Computed values

Ca2Ni4PAs3 (C222) was studied in DFT-r2SCAN, where its density of states within about 0.4 eV of the Fermi level equals 0.562 states/eV per atom.

Within DFT-HSE06, a neutral Mo vacancy in WMoSi2 (P4mm) (32-atom cell) is found to have a density of states within about 0.4 eV of the Fermi level of 0.298 states/eV per atom.